DFT results

compound	symmetry	functional	result
Zr3Ru	I-42m	DFT (r2SCAN)	mass per unit volume 7.57 g cm⁻³; energy relative to the most stable decomposition products 57 meV/atom; cohesive energy of the solid 6.14 eV/atom; total density of states (TDOS) at E_F 1.17 per eV per atom
Hf3Cu4Si4(121)	Immm, #71	DFT (r2SCAN)	E_vac − E_F 4.38 eV
HfVSi(111)	P4/nmm, #129	DFT (r2SCAN)	surface energy per unit area 2.41 J m-2
ullmannite-type BiIrS	-	Slack's formula on r²SCAN's elastic constants	κ_lat at 300 K from Slack's equation 11.1 W/(m K)